Calculated properties

r2SCAN+rVV10 predicts that the Br adatom on the clean buckled-dimer Ge(100)-p(2×2) surface (adsorbate loading of 0.78 per nm²) has a shortest Br-Ge bond length between adsorbate and surface of 2.35 Å.